compound & symmetry & case & method & lattice constant a [Å] & lattice constant b [Å] & lattice constant c [Å] & mean distance from the doped site to its 10 nearest neighbours [Å] & change in volume per atom [%] \\
\hline
W2TaSi6 & C2/m & Hf_W, substitution level 1/6 & PBE & 8.682 & 3.266 & 9.789 & 2.706 & 1.925 \\